Simulation summary

Within rev-vdW-DF2, ordered W0.5Mo0.5Se2 (No. 187) (-1.2% biaxial strain in the (0001) plane) is found to have a volume of 20 Å³/atom.